With HSE06+BSE, we obtain for trigonal SrAt₂ [P3̄m1, No. 164] a refractive index at 589 nm including excitonic effects of 2.290.